Task: estimate the DFT (r2SCAN) result for the (01-12) L11 PtCu surface (space group R-3m).
Answer: adsorption energy of intact CH4 (r²SCAN) -0.08 eV and EFS(CH4 dissociation, adjacent fragments, r²SCAN) -0.03 eV

Task: estimate the DFT (r2SCAN) result for the (10-1) surface of Ni2IrZn2 (space group C2/m).
Answer: adsorption energy of intact CH4 (r²SCAN) -0.07 eV

Q: What does DFT (r2SCAN) give for the (111) RhCu7 surface (space group Fm-3m)?
A: The adsorption energy of intact CH4 (r²SCAN) is -0.13 eV and the EFS(CH4 dissociation, adjacent fragments, r²SCAN) is 0.23 eV.

Q: What does DFT (r2SCAN) give for the (001) surface of Y3Rh2Cu2Zn4 (space group Immm)?
A: The adsorption energy of intact CH4 (r²SCAN) is -0.10 eV.

Q: What does DFT (r2SCAN) give for the (103) LaIrGe2 surface (space group Immm)?
A: The adsorption energy of intact CH4 (r²SCAN) is -0.21 eV.

Task: estimate the DFT (r2SCAN) result for the (100) surface of NiRuGe2 (space group P21).
Answer: adsorption energy of intact CH4 (r²SCAN) -0.10 eV

Q: What does DFT (r2SCAN) give for the (210) LuIrIn surface (space group Pnma)?
A: The adsorption energy of intact CH4 (r²SCAN) is -0.23 eV and the EFS(CH4 dissociation, adjacent fragments, r²SCAN) is 0.03 eV.

Q: What does DFT (r2SCAN) give for the (103) Nd2Ni4GeP3 surface (space group P4mm)?
A: The adsorption energy of intact CH4 (r²SCAN) is -0.19 eV.

Task: estimate the DFT (r2SCAN) result for the (001) ThCr2Si2-type PrCo2P2 surface.
Answer: adsorption energy of intact CH4 (r²SCAN) -0.18 eV

Task: estimate the DFT (r2SCAN) result for the (001) Rh14Cu6Sn9 surface (space group C2/m).
Answer: adsorption energy of intact CH4 (r²SCAN) -0.17 eV

Task: estimate the DFT (r2SCAN) result for the (011) La3Rh2Cu2Zn4 surface (space group Immm).
Answer: adsorption energy of intact CH4 (r²SCAN) -0.18 eV

Q: What does DFT (r2SCAN) give for the (011) Th3Cu4Sn4 surface (space group Immm)?
A: The adsorption energy of intact CH4 (r²SCAN) is -0.26 eV.

Task: estimate the DFT (r2SCAN) result for the (111) HfIrPd2 surface (space group P4/mmm).
Answer: adsorption energy of intact CH4 (r²SCAN) -0.09 eV and EFS(CH4 dissociation, adjacent fragments, r²SCAN) -0.71 eV

Task: estimate the DFT (r2SCAN) result for the (110) LaNiSi2 surface (space group Cmcm).
Answer: adsorption energy of intact CH4 (r²SCAN) -0.19 eV and EFS(CH4 dissociation, adjacent fragments, r²SCAN) 0.07 eV

Q: What does DFT (r2SCAN) give for the (101) ScCuSn surface (space group Pnma)?
A: The adsorption energy of intact CH4 (r²SCAN) is -0.23 eV.